DFT results

Rh2O3(II)-type indium(III) oxide (100), thickness t = 8.0 Å by PBE → E_vac − E_VBM 5.9 eV [expt.: In2O3 (Ia-3): ionisation energy 8.15 eV]
aluminum antimonide by r²SCAN → unit-cell parameter a 6.183 angstrom, density ρ 4.179 g/cm^3, mean nearest-neighbor separation 2.678 angstrom, closest atom–atom distance 2.678 angstrom [expt.: a = 6.13 Å (zincblende, 293 K), density 4.26 g/cm³ (cubic, 298 K)]
4H(b)-tantalum diselenide, point defect I_Se (site 1 of 2), sublattice concentration 1/24 by PET-MAD-S 1.6 (machine-learned potential) (remark: doubtful: it includes the strain energy of another functional's geometry) → ΔE_sub 0.5 eV
Mo2STe3 [P-3m1] by LDA → calculated gap between the highest occupied and lowest unoccupied levels 0.000 eV
AsPS3 [P21/c, #14], freestanding sheet, number of layers: 2 by PBE+D3(BJ) → cleavage energy E_cl 0.4 J m⁻²
FeCoB2 [Pmn21, #31] by PBEsol → E_f -0.5 eV atom⁻¹
wurtzite zinc telluride (10-10), thickness t = 7.4 Å by PBEsol → conduction band minimum below the vacuum level 3.4 eV [expt.: ZnTe (F-43m): electron affinity 3.5 eV (300 K)]
PbAl2HfO6 (11-20) [P-3m1, #164], thickness t = 3.5 Å by HSE06 → E_vac − E_VBM 6.0 eV